Computed values

Ag4Zn5, (100)-oriented film, about 8 Å thick ({110} on the underlying cubic axes), with Cu for the outermost Ag by r2SCAN -> average DOS within approximately ±0.2 eV of the Fermi level 0.293 states/eV per atom
monoclinic Ca3MgPd8 (space group No. 8), neutral C interstitial, 36-atom cell, from the pure elements by PET-OMAD-S (machine-learned potential) -> formation enthalpy 1.75 eV
monoclinic GaAl4P4As (space group No. 8) by PET-OMat-S (machine-learned potential) -> min. optical phonon freq. at Γ (imag. as negative) 87.73 cm-1
orthorhombic Pd7CuP2 (space group No. 69), Au incorporated on the Pd sublattice (12-fold site), 1 in 21 by r2SCAN+rVV10 (remark: doubtful: it includes the strain energy of another functional's geometry) -> ΔE_sub 0.04 eV